- AgAuHg [Ama2]: r2SCAN+rVV10 density 15.28 g cm⁻³, energy relative to competing phases 42 meV per atom, cohesive energy 2.59 eV atom⁻¹, electronic density of states at the Fermi level N(E$_F$) 0.28 per eV per atom
- CuNb$_2$AsS$_2$ [R3m]: r²SCAN density 6.36 g cm⁻³, cohesive energy 5.10 eV atom⁻¹, electronic density of states at the Fermi level N(E$_F$) 0.154 per eV per atom
- ScTiO$_2$(BO$_3$) [Cc]: HSE computed smallest valence-to-conduction band separation at the same k-point 4.36 eV, density 3.77 g cm⁻³, energy relative to competing phases 42 meV per atom
- Cu3Co4AuO8 [P-6m2]: r2SCAN+U density 7.69 g cm⁻³, energy relative to competing phases 32 meV per atom
- Zn$_{12}$GaAl$_3$Sb$_8$Te$_{10}$ [P2$_1$]: r2SCAN+rVV10 magnetic moment 0.00 μB/atom
- Ba$_8$AgP$_5$ [P222$_1$]: r²SCAN magnetic moment 0.00 μB/atom
- Ta$_3$NbMo$_2$C$_2$N$_4$ [Pm]: r²SCAN heat of formation -0.93 eV atom⁻¹
- Rb2Ba2Mg7Ga4F24 [P-3m1], (0001) surface: r²SCAN γ$_{surf}$ 0.46 J/m^2